formula  symmetry  method  number of electrons in occupied 5d states per Lu atom  centre of gravity of the occupied Lu 5d states with respect to the top of the valence band [eV]  number of electrons in occupied 4f states per Lu atom  centre of gravity of the occupied Lu 4f states with respect to the top of the valence band [eV]  number of electrons in occupied 4p states per Se atom  centre of gravity of the occupied Se 4p states with respect to the top of the valence band [eV]
rhombohedral Lu6 O12 Se1  R-3, #148  r²SCAN  1.2  -2.91  14  -1.82  1.5  -6.55